compound  symmetry  system  method  remark  ⁴³Ca Fermi-contact hyperfine constant [MHz]  anisotropic ⁴³Ca hyperfine constant b (A∥ = a + 2b) [MHz]
w-aluminum nitride  -  calcium-gallium pair (Ca$_\text{Al}$–Ga$_\text{Al}$), charge 0, spin 1/2, about C1 symmetry, nucleus: Ca with 5 N at 2.18 to 2.92 Å, part of the defect, 2.22 Å from the atom with the most spin  HSE06  the isotropic part lacks core polarization  -13.9  -7.99
monoclinic HfO2  P21/c  Ca on Hf's site, charge -1, spin 1/2, about C1 symmetry, nucleus: Ca with 7 O at 2.20 to 2.41 Å, part of the defect, 2.28 Å from the atom with the most spin  r2SCAN on HSE06 geometries  this charge is never the stable one; the isotropic part lacks core polarization  2.36  -0.25